Simulation summary

| Formula | Symmetry | Method | Remark | Result |
|---|---|---|---|---|
| LaPt4Zn2Al | R-3m | PET-MAD-S 1.6 (machine-learned potential) | - | elastic stiffness constant C44 40.36 GPa; ν (Hill average) 0.334; longitudinal wave velocity of the polycrystalline aggregate 3.818 km/s; transverse sound velocity vt of the polycrystalline aggregate 1.908 km/s; θD from elastic constants 246.4 K |
| La2Ir2Pt2P3 | I-4m2 | PET-MAD-S 1.6 (machine-learned potential) | - | elastic stiffness constant C44 45.67 GPa; ν (Hill average) 0.316; longitudinal wave velocity of the polycrystalline aggregate 4.267 km/s; transverse sound velocity vt of the polycrystalline aggregate 2.215 km/s; θD from elastic constants 279.3 K |
| hexagonal perovskite BaNiO3 | - | HISS+SOC | - | elastic stiffness constant C44 3.93 GPa; ν (Hill average) 0.374 |
| Cd3HgZnS5 | R3m | PET-MAD-S 1.6 (machine-learned potential) | - | elastic stiffness constant C44 14.33 GPa; ν (Hill average) 0.377; longitudinal wave velocity of the polycrystalline aggregate 3.963 km/s; transverse sound velocity vt of the polycrystalline aggregate 1.758 km/s; θD from elastic constants 203.9 K |
| Ra2LaOsO6 | Fm-3m | DFT-PBEsol | not the ground state | elastic stiffness constant C44 40.27 GPa; largest local spin magnetic moment μ_spin 1.406 μB; ν (Hill average) 0.316; longitudinal wave velocity of the polycrystalline aggregate 4.830 km/s; transverse sound velocity vt of the polycrystalline aggregate 2.505 km/s; θD from elastic constants 331.7 K |
| SrCaCr2O8 | I-4m2 | PET-MAD-S 1.6 (machine-learned potential) | - | elastic stiffness constant C44 28.69 GPa; ν (Hill average) 0.337; longitudinal wave velocity of the polycrystalline aggregate 5.558 km/s; transverse sound velocity vt of the polycrystalline aggregate 2.756 km/s; θD from elastic constants 377.4 K |
| Hf2Ti2Cr3N7 | R3m | MACE-MPA-0 (machine-learned potential) | - | elastic stiffness constant C44 112.6 GPa; ν (Hill average) 0.308 |
| BaYAg2 | P4/mmm | PET-OMAD-S (machine-learned potential) | - | elastic stiffness constant C44 15.00 GPa; ν (Hill average) 0.313; longitudinal wave velocity of the polycrystalline aggregate 3.077 km/s; transverse sound velocity vt of the polycrystalline aggregate 1.605 km/s; θD from elastic constants 178.1 K |
| Cd5Zn3S3Se5 | P3m1 | PET-MAD-S 1.6 (machine-learned potential) | - | elastic stiffness constant C44 15.61 GPa; ν (Hill average) 0.351 |
| CdHg3S2Te2 | R3m | MACE-MPA-0+D3(BJ) (machine-learned potential) | - | elastic stiffness constant C44 8.99 GPa; ν (Hill average) 0.379; longitudinal wave velocity of the polycrystalline aggregate 2.887 km/s; transverse sound velocity vt of the polycrystalline aggregate 1.276 km/s; θD from elastic constants 137.1 K |
| Mg5LaY2 | I4/mmm | PET-OMAD-S (machine-learned potential) | - | elastic stiffness constant C44 30.96 GPa; ν (Hill average) 0.294; longitudinal wave velocity of the polycrystalline aggregate 4.212 km/s; transverse sound velocity vt of the polycrystalline aggregate 2.277 km/s; θD from elastic constants 254.2 K |
| Hf2WCr3 | R-3m | MACE-MPA-0 (machine-learned potential) | - | elastic stiffness constant C44 78.43 GPa; ν (Hill average) 0.337 |